| crystal | symmetry | case | functional | remark | partial charge on lead from Bader analysis [e] | d_min(Pb-Rh) [Å] | vertical position of Pb with respect to the outermost host atom (positive outward) [Å] |
|---|---|---|---|---|---|---|---|
| Rh | Fm-3m | cleavage through a sheet of Pb on Rh sites in the (111) plane, 4.0 Pb atoms/nm² (1 per 4 primitive surface cells), charge-neutral supercell, cleaved between atomic layers 2.19 Å apart, Pb on the relaxed cleavage surface | DFT (r2SCAN) | r2SCAN probably overstates the clean faces' magnetism | 0.48 | 2.808 | 0.82 |